* Nb5W (space group P4/mmm, No. 123): MACE-MPA-0 (machine-learned potential) lowest optical phonon at the zone centre (negative if imaginary) 53.46 cm⁻¹
* Ge4SSe2Te (space group P4mm, No. 99): PET-MAD-S 1.6 (machine-learned potential) lowest optical phonon at the zone centre (negative if imaginary) -127.8 cm⁻¹
* Ba2GaO8Sc3 (space group P3, No. 143): DFT-PBEsol lowest optical phonon at the zone centre (negative if imaginary) -112.4 cm⁻¹
* ClFH4Rb6 (space group C2/m, No. 12): DFT-PBEsol lowest optical phonon at the zone centre (negative if imaginary) 37.36 cm⁻¹, mean electronic relative permittivity 2.689, long-wavelength refractive index (mean over directions) 1.640
* CsErTe2 (space group R-3m, No. 166): MACE-MPA-0 (machine-learned potential) lowest optical phonon at the zone centre (negative if imaginary) 45.53 cm⁻¹
* UCdO4 (space group R-3m), +4.5% biaxial strain in the (0001) plane, other dimensions held: DFT-PBEsol lowest optical phonon at the zone centre (negative if imaginary) 62.63 cm⁻¹, mean electronic relative permittivity 7.265, long-wavelength refractive index (mean over directions) 2.695, birefringence (extraordinary less ordinary index) -0.300
* AgAl5 (space group P-3m1): EAM (force field) lowest optical phonon at the zone centre (negative if imaginary) 50.19 cm⁻¹
* Co4PtCu (space group P-6): DFT (LDA) lowest optical phonon at the zone centre (negative if imaginary) 140.6 cm⁻¹